DFT results

- Mg3HfTi2Ir3Al3 (Imm2): GW (G0W0@PBE) computed Eg 1.46 eV
- ordered LiIn0.5Ga0.5O2 (I-4), external pressure of 6 GPa: B3PW91 computed Eg 4.31 eV
- C2Ge4PbSi4Sn (Cm): r²SCAN computed Eg 0.00 eV
- C7Ge4Si (P3m1): HSEsol+SOC computed Eg 0.00 eV
- Mg2Pb2S5Sn (R3m), external pressure of 3 GPa: r²SCANh computed Eg 0.69 eV
- CdZn3SeTe3 (Amm2): HSE computed Eg 1.19 eV
- AgAs2LiSr2 (P-6m2), same cell size and shape as LiSr2AgP2: GGA-PBEsol computed Eg 0.40 eV
- AsCa2Rh3 (R-3m): BLYP computed Eg 0.00 eV
- CN5Nb4V2 (P3m1): HSE computed Eg 0.00 eV
- ScPdIn5 (P4/mmm): HSE computed Eg 0.00 eV
- W3V (Cmcm): HISS computed Eg 0.00 eV
- TiCr2 (Fd-3m), +3% biaxial strain in the (001) plane, other dimensions held: HSE computed Eg 0.00 eV
- Br4FeLi (I-4): r²SCAN computed Eg 1.65 eV
- Hf2PtS8Sn (P3m1): r²SCAN0 computed Eg 2.40 eV
- CdPtSc (I4mm), same cell size and shape as ScPtAu: HISS computed Eg 0.00 eV
- AlPt2Sr (R-3m): HSE12s computed Eg 0.00 eV
- PdPtS8Sn2 (P-1), (100)-plane biaxial strain: +2.4%: rev-vdW-DF2 computed Eg 0.26 eV
- YPd7 (Fm-3m): HSE12 computed Eg 0.00 eV
- MoS4Zr (Cm): HISS (remark: doubtful) computed Eg 0.41 eV
- Mg3Sn2Se5 (R-3m): r²SCAN+D3(BJ)-ATM computed Eg 0.76 eV
- 3C-elemental silver, (110)-plane biaxial strain: +1.5%: GGA-PBEsol computed Eg 0.00 eV; vs observed: unstrained Ag (Fm-3m): band gap = 0 eV (a metal, no gap)
- ordered Cs1.5Rb0.5S (P-4m2), external pressure of 0.5 GPa: GGA-PBEsol computed Eg 1.99 eV
- ordered Sn0.5Ge0.5S0.5Se0.5 (R3m): WC+SOC computed Eg 0.20 eV
- CrC (Fm-3m): HISS computed Eg 0.00 eV
- MgAc2O4 (I4/mmm): HSE computed Eg 3.86 eV
- Lu2CuAu (Fm-3m): HSE computed Eg 0.00 eV
- BiF12MgSb (P1): DSH+SOC computed Eg 8.58 eV
- SrCaCuGa (Amm2): r²SCAN computed Eg 0.00 eV
- ordered LiCl0.75Br0.25 (Pm-3m), +2.4% biaxial strain in (001), no Poisson relaxation: DSH+SOC computed Eg 8.68 eV
- B2KNbO6 (R-3): DD-r²SCANH computed Eg 5.83 eV
- indium gallium zinc oxide (R3m), external pressure of 10 GPa: evGW0@PBEsol computed Eg 3.61 eV; vs observed: InGaZnO4 (R-3m) at ambient pressure: band gap = 3.5 eV (single crystal)
- Ta2CrIr (P4/mmm), -1.2% biaxial strain in the (001) plane: PBEsol+DMFT computed Eg 0.00 eV